First-principles data

compound & space group & method & result \\
\hline
rhombohedral Li2AgCuF6 & #148 & HSE06 hybrid DFT & calculated smallest direct gap 2.26 eV; D_calc 3.94 g/cm³ \\
orthorhombic SrCeScO4 & #36 & r2SCAN+U & calculated smallest direct gap 1.83 eV \\
GeIrTe & P21/c & DFT (PBE) & calculated smallest direct gap 0.97 eV \\
orthorhombic CsNiPdF5 & #74 & r2SCAN+U & calculated smallest direct gap 1.21 eV \\